First-principles data

* free pair of neutral manganese and nickel atoms, pair energy minus the sum of the isolated-atom energies, lowest state found: scalar-relativistic ωB97M-V (remark: not checked against measurements) interaction energy ΔE_int at 1.2 Å 25.20 eV, interaction energy ΔE_int at 1.3 Å 15.70 eV, interaction energy ΔE_int at 1.4 Å 9.687 eV, interaction energy ΔE_int at 1.5 Å 5.728 eV, interaction energy ΔE_int at 1.6 Å 3.216 eV, interaction energy ΔE_int at 1.8 Å 0.755 eV
* amorphous oxide with a metal composition of In:Ga:Zn = 1:1:2, O atom (bonded to 1 In, 1 Ga and 1 Zn; 3.95 Å from the defect) at interstitial H (charge +1; as a hydroxyl; nearest metals In at 2.5 Å, Zn at 2.5 Å, In at 2.7 Å, In at 2.7 Å and Zn at 2.7 Å): r2SCAN (remark: not checked against measurements; a learned potential made the glass; without the cell's charged background, about 0.2 eV higher per unit of positive charge; with the core hole its sign may differ) initial-state O 1s core-level shift (CLS) from the mean O binding energy in the defect-free film -0.05 eV, O 1s binding energy shift in the initial-state approximation, relative to the same atom without the defect 0.15 eV
* Rh [Fm-3m, #225], extrinsic-type stacking fault on the (111) plane: r2SCAN (remark: not checked against measurements) planar fault energy 236 mJ/m², unrelaxed fault energy 239 mJ/m²
* gas-phase dissociative electron attachment e⁻ + Pd(PMe3) → Pd⁻ + PMe3: CCSD(T)//ωB97X-D3(BJ) (remark: not checked against measurements) thermodynamic threshold energy at 0 K 1.62 eV